crystal; space group; functional; remark; result
monoclinic MnFe7 intermetallic; P2/m; r²SCAN; doubtful: it includes the strain energy of another functional's geometry; formation energy 0.1 eV/atom
orthorhombic In3AsSb2; Imm2; PBEsol; without LO-TO splitting; highest zone-center phonon 208 cm-1
hexagonal hafnium vanadium carbide (HfV4C3); P63/mmc; LDA; -; calculated band gap 0.0 eV
hexagonal potassium silver arsenide (K2AgAs); P63/mmc; PET-MAD-S 1.6 (machine-learned potential); -; bulk modulus 17 GPa